crystal, symmetry, system, functional, remark, ⁷³Ge Fermi contact hyperfine interaction [MHz], anisotropic ⁷³Ge hyperfine coupling constant b (A∥ = a + 2b) [MHz]
diamond-cubic germanium, "Fd-3m, #227", "substitutional silver, at the measured lattice, charge -2, spin 1/2, about Cs symmetry, nucleus: Ge with 4 Ge at 2.44 to 2.46 Å, 2.44 Å from the atom with the most spin, mean of 2 alike", HSE, probably depends on the cell's size; sensitive to the k-mesh; the isotropic part lacks core polarization, -5.95, -1.49
rutile germanium dioxide, -, "silicon-vacancy pair (Si_{Ge}–V_{Ge}), charge -3, spin 1/2, about C1 symmetry, nucleus: Ge with 6 O at 1.74 to 1.95 Å, 1.93 Å from the atom with the most spin", PBEsol on HSE06 geometries, the isotropic part lacks core polarization, 10.1, 0.21